Simulation summary

Formula; Space group; Functional; Net magnetic moment [μB per atom]
SrCd2O3; Cmcm, No. 63; r²SCAN; 0.00
Y3InO6; R-3, No. 148; HSEsol; 0.00
Ca2ZnTe2S; Cmc21, No. 36; HSE; 0.00
RbTe; P63/mmc; vdW-DF-cx; 0.00